First-principles data

L12 Ir3Ti (111), thickness t = 8.9 Å | LDA (remark: doubtful: it includes the strain energy of another functional's geometry) | surface energy: 3.00 J/m2
TaCoAl2 [P4/mmm], (110) surface, 10.0 Å film | PBEsol | surface energy: 2.37 J/m2